DFT results

Formula	Case	Theory	Remark	Lower bound on log10 of the ratio of the uptake rate on bare Si to that on Si3N4 at 400 °C	Lower bound on log10 of the ratio of the uptake rate on bare Si to that on Si3N4 at 500 °C	Lower bound on log10 of the ratio of the uptake rate on bare Si to that on Si3N4 at 600 °C	Upper bound on log10 of the ratio of the uptake rate on bare Si to that on Si3N4 at 400 °C	Upper bound on log10 of the ratio of the uptake rate on bare Si to that on Si3N4 at 500 °C	Upper bound on log10 of the ratio of the uptake rate on bare Si to that on Si3N4 at 600 °C
bare Si(100), with buckled dimers (p(2×2)) versus amorphous Si3N4 with 4.3 NH2 and 4.3 NH per nm²	initial uptake of AsH3 with no inhibitor, precursor at 10 Pa	transition-state theory on rev-vdW-DF2//r2SCAN+rVV10 (no better than guessing on published processes)	this method missed its lab check on sticking probabilities; first steps on ideal surfaces, not a film's selectivity; one patch of a glass that a learned potential made; the limits are for a further step that takes 1 s or no time; the slab has a lower form; this approach missed its lab check on selectivity	7.5	4.8	2.8	16.3	16.0	14.5